First-principles data

The reaction O-Si(SiCl3)Cl2* + OH → O-Si(SiCl3)Cl(OH)* + Cl (ligand's substitution by a radical; following O-H* + Si2Cl6 → O-Si(SiCl3)Cl2* + HCl; the grafted Si is bonded to one O of the surface; SiCl3 = trichlorosilyl) on α-cristobalite SiO2(101) with a single-silanol surface concentration of 4.9 × 10¹⁴ cm⁻² (simulation cell of area 1.63 nm²) was studied in HSE06-D3(BJ)//r2SCAN+rVV10 (remark: not checked against measurements; a barrierless path may exist), where its activation barrier (from the adsorbed state) equals 0.05 eV, its transition-state energy (relative to the separated reactants) equals -0.08 eV, its reverse barrier (from the adsorbed products) equals 0.84 eV and its overall barrier (largest rise from any state to a later one, desorption included) equals 0.21 eV.